Calculated properties

Crystal & Case & Theory & Remark & Result \\
\hline
reaction Rh(hfac)* + H* → Rh* + Hhfac* on Rh(111) & Hhfac: hexafluoroacetylacetone (enol), hfac: hexafluoroacetylacetonate & harmonic transition-state theory on r2SCAN+rVV10//rev-vdW-DF2 & the same calculation in rev-vdW-DF2 missed its lab check on barriers; the saddle is only one stage's, and another may be higher; DFT didn't follow the whole path; the slab's lower magnetic state isn't used & common logarithm of the rate constant of the forward reaction in s⁻¹ per site, at 200 °C and unit coverages 2.4; common logarithm of the rate constant of the forward reaction in s⁻¹ per site, at 300 °C and unit coverages 4.2; common logarithm of the rate constant of the forward reaction in s⁻¹ per site, at 400 °C and unit coverages 5.5; log10 of the reverse reaction rate per site in s⁻¹ at unit coverages and 300 °C 7.5 \\
(Zn, Nb)-codoped w-GaN with Zn on 25% and Nb on 12.5% of cation sites & zero external stress, random alloy modelled by one Ga$_{30}$Zn$_{12}$Nb$_{6}$N$_{48}$ SQS & r2SCAN+rVV10 & - & mean basal-plane Born effective charge of Ga (⊥ c) 2.77 e; Z*$_{33}$(Ga), mean, with axis 3 along c 2.85 e; mean basal-plane Born effective charge of Nb (⊥ c) 4.05 e; Z*$_{33}$(Nb), mean, with axis 3 along c 4.75 e; mean basal-plane Born effective charge of Zn (⊥ c) 1.92 e; Z*$_{33}$(Zn), mean, with axis 3 along c 2.12 e \\
otherwise clean Si(001)-2×1 & band of the bend of SiH bonded to Ge and two Si (the higher in wavenumber of 2 such; one mode per cell) at the reacting site before the step H* + Cl* → HCl(g) (at the two atoms of one dimer (Si-H and Ge-Cl)), 2.4 nm² cell & rev-vdW-DF2 & not checked against measurements & infrared intensity I$_{⊥}$ (per cell, field perpendicular to the surface plane) 0.0 km/mol \\
hydroxylated α-cristobalite SiO$_{2}$(101) with 4.9 single silanols per nm² & reaction O-Si(OEt)3* → O-Si(OH)(OEt)2* + CH2=CH2 (alkene elimination; following O-H* + Si(OEt)4 → O-Si(OEt)3* + EtOH; the grafted Si is bonded to one O of the surface), 1.63 nm² supercell & ωB97M-V//r2SCAN+rVV10 & not checked against measurements & overall reaction energy, products separated 0.98 eV; ΔE$_{rxn}$ (separated products, best site found) 0.83 eV; reaction energy to the adsorbed products, before desorption 0.65 eV; energy required to desorb the gaseous product 0.33 eV \\
amorphous In-Ga-Zn oxide (In:Ga:Zn = 2:1:3) & O atom (bonded to 2 In and 1 Ga; 3.77 Å from the defect) at interstitial H (charge +1; as a hydroxyl; nearest metals Zn at 2.4 Å, Zn at 2.4 Å, In at 2.7 Å, In at 2.8 Å and In at 2.8 Å) & HSE06 on r2SCAN geometries & such values missed their lab check; a learned potential made the glass & C_Q (e²qQ/h) of ¹⁷O 5.23 MHz \\
gas-phase formation of Ga(SiH$_{3}$)(CH$_{3}$)$_{2}$ and SiH$_{3}$CH$_{3}$ from Ga(CH$_{3}$)$_{3}$ and Si$_{2}$H$_{6}$ by silylation & - & PW6B95-D3(BJ)//ωB97X-D3(BJ) & not checked against measurements & Δ$_{r}$H(298 K) -22.3 kJ mol⁻¹ \\
low-density a-InGaZnO$_{4}$ (ρ = 5.53 g/cm³) & In atom (neighbours O at 2.13, 2.16, 2.18, 2.20, 2.24 and 2.42 Å; nearest metal Zn at 3.27 Å; 3.95 Å from the defect) at an O vacancy holding one H (charge 0; as H on metal; the missing O was bonded to 2 In and 1 Ga; nearest metals Ga at 1.7 Å, In at 2.6 Å, Ga at 2.9 Å, Zn at 3.2 Å and Ga at 3.5 Å) & r²SCAN & not checked against measurements; a learned potential made the glass; it may ionize in a larger cell; this method's Ga and In couplings were 30 to 70% too small in two measured radicals; the isotropic part lacks core polarization; this form is never the stable one in HSE06 & A$_{iso}$(¹¹⁵In) 164 MHz; ¹¹⁵In hyperfine interaction along the principal axis of weakest coupling 162 MHz; principal hyperfine parameter A$_{ii}$ of ¹¹⁵In (second largest in magnitude) 162 MHz; ¹¹⁵In A-tensor principal value (largest by absolute value) 168 MHz \\
second intermediate in the aqueous cleavage of the Si-O bond of SiF3-OSi(OH)3 (a cluster model of SiO2) by HF2⁻ with NH4⁺ & 3 further explicit waters, etchant at 1 mol/L, its parts already together, associative path; at this point: adduct & ωB97M-V/SMD//B3LYP-D4 & - & Wiberg index of the scissile Si–O bond to the leaving group 0.54; intrinsic atomic orbital partial charge on the central silicon atom 1.98 e; IAO-derived partial atomic charge on the O being displaced -1.04 e \\
gas-phase reaction Hf(CH3O)3Cp + cyclo[NHSiH2NHSiH2] → Hf(cyclo[NSiH2NHSiH2])(CH3O)2Cp + CH3OH & second reactant: a molecular model of a silazane ring of two Si; surface modeled: silicon nitride & transition-state theory with Eckart tunneling on ωB97M-V//ωB97X-D3(BJ) & not checked against measurements; a structure keeps a stray imaginary mode & log10 rate constant (cm3 molecule-1 s-1, 100 °C, high-P limit) -21.9; log10 rate constant (cm3 molecule-1 s-1, 200 °C, high-P limit) -20.7; log10 rate constant (cm3 molecule-1 s-1, 300 °C, high-P limit) -19.9; log10 rate constant (cm3 molecule-1 s-1, 400 °C, high-P limit) -19.3 \\
missing O atom with H added, near the boundary of amorphous SiO$_{2}$ on amorphous InGaZnO$_{4}$ (model 2) & 0.5 angstroms inside the SiO$_{2}$ (amorphous) from interface 2 & r²SCAN & one site in one model; includes a wider rearrangement of the stack; the passivant doesn't stay bonded at the defect; its depth differs with its charge; not checked against measurements & energy released on binding a free H atom, with the Fermi level at the valence-band maximum of amorphous InGaZnO$_{4}$ 4.39 eV; binding energy of H relative to a free H atom (positive if bound), Fermi level at midgap of amorphous InGaZnO$_{4}$ 3.63 eV \\
isolated HfO$_{2}$(110) slab of 4 cation layers cleaved from the bulk polar orthorhombic Pmn21 phase & hkl relative to a 3.4 Å × 5.1 Å × 3.8 Å cell, unpassivated & r2SCAN+rVV10 & not checked against measurements & polar displacement at the film centre normalised to bulk, projected on the bulk polarisation direction 102 %; magnitude of the in-plane relative cation–anion displacement in the middle of the slab 0.322 angstrom; out-of-plane polar displacement of cations relative to anions at the film centre (magnitude) 0.000 angstrom \\
amorphous oxide with a metal composition of In:Ga:Zn = 2:1:2 & O atom (neighbours Ga at 1.87 Å (which has 4 O), Ga at 1.98 Å (5 O), Zn at 2.05 Å (5 O)), sample 2, generated by quenching, no defect introduced, smeared by 1 eV, energy axis anchored to the peak position measured for ZnO & r2SCAN with half a core hole & not checked against measurements; a learned potential made the glass & O K-edge σ$_{abs}$ at peak 1 of 2 1.62 Mb; peak absorption cross section at the oxygen K edge (2nd peak out of 2) 0.67 Mb \\
the aqueous cleavage of the Si-H bond of Si(SiH3)3-H (a cluster model of silicon) by water (helped by H3PO4) & 3 further explicit waters, etchant at 1 mol/L, direct path with no adduct & ωB97M-V/SMD//B3LYP-D4 & this method missed its lab check & effective activation Gibbs energy at 25 °C (maximum rise above the lowest preceding minimum, reactants included) 148.3 kJ mol⁻¹; log10 of the Eyring rate constant per bond (s⁻¹) at 25 °C and 1 M etchant -13.2; log10 of the dilute-limit bimolecular TST rate constant per bond in M⁻¹ s⁻¹ at 25 °C -13.2 \\
carbon-depositing step CNH* → NH* + C* on the (10$\bar{1}$1) face of ruthenium & - & RPBE//rev-vdW-DF2 & not checked against measurements & reaction energy for separately adsorbed reactants and products -1.06 eV \\
the reaction MoH2(EtCp)2(g) + 4 CH3CH2OH(g) → Mo(s) + 4 CH3CHO(g) + 7 C2H4(g) & - & ωB97M(2) with measured sublimation enthalpies & the same calculation in ωB97M-V missed its lab check & heat of reaction at 298 K (ΔH) 5.62 eV \\
bilayer 3R-MoS$_{2}$ with stacking sequence AbA-BcB from bottom to top & atomic planes listed from the bottom, A/B/C for anions and a/b/c for cations & rev-vdW-DF2 in Quantum ESPRESSO on VASP's geometries & not checked against measurements & potential step (top vacuum minus bottom vacuum) -63.0 mV \\
gas-phase dissociative electron attachment e⁻ + BCl(OMe) → BCl + OCH3⁻ & - & r2SCAN-D4//ωB97X-D3(BJ) & not checked against measurements & thermochemical threshold E$_{th}$(0 K) 2.93 eV \\
CH$_{3}$NH_ads → CH$_{2}$NH_ads + H_ads on silicon-terminated NiSi$_{2}$(111) & - & optB88-vdW//rev-vdW-DF2 & not checked against measurements & reaction energy for separately adsorbed reactants and products 0.62 eV \\
bare W(110) & C atom (in CH3O2S; bonded to 3 H and S) of reacted MeSO3H (split into CH3O2S (on W) and OH (on W)), coverage 0.88 per nm² & PBEsol ΔSCF on r2SCAN+rVV10 geometries & its lab check passed, but had no case like this; other products may be lower & carbon 1s electron binding energy below the Fermi level after calibration against a single experimental peak 285.16 eV \\
GaN (000$\bar{1}$) surface, 2×2, Ga adatoms, otherwise adsorbate-free & neutral B atom on Ga's site, 1.05 nm² supercell & HSE06-D3(BJ)//r2SCAN+rVV10 & r2SCAN+rVV10 missed its lab check & segregation energy from the sixth atomic layer to an adatom's place (negative if favourable) -0.87 eV; ΔE$_{seg}$ from layer 6 to layer 2, negative when the atom prefers layer 2 -0.92 eV; E(layer 4) − E(layer 6) -0.27 eV \\
F on P's site in free-standing monolayer phosphorene & - & r2SCAN+rVV10+SOC & such values missed their lab check & (1-/0) level relative to the valence band maximum 1.23 eV; (1-/0) level's depth below the conduction band minimum -0.20 eV; position of the 0/-1 defect transition level relative to E$_{vac}$ -3.97 eV \\
titanium–arsenic neutral-atom pair in isolation & positive sign corresponds to δ+ on As, lowest electronic state obtained & scalar-relativistic r2SCAN & - & electric dipole moment μ(r = 2 Å) -4.90 D \\
Al/Ta co-substituted Hf$_{0.5}$Zr$_{0.5}$O$_{2}$ (monoclinic, P21/c) with cation fractions of 6.25% and 6.25%, respectively & zero external stress, random alloy modelled by one Hf$_{14}$Zr$_{14}$Al$_{2}$Ta$_{2}$O$_{64}$ SQS & r2SCAN+rVV10 & not checked against measurements & pseudocubic short-axis length 5.086 angstrom; intermediate edge length of the pseudocubic cell 5.142 angstrom; largest pseudocubic lattice parameter 5.289 angstrom \\
CH$_{3}$CH$_{2}$CH$_{2}$* dissociation to CH$_{3}$CHCH$_{2}$* + H* at the (211) surface of iridium & - & rev-vdW-DF2 & this method missed its lab check & transition-state energy relative to the adsorbed reactant 0.23 eV \\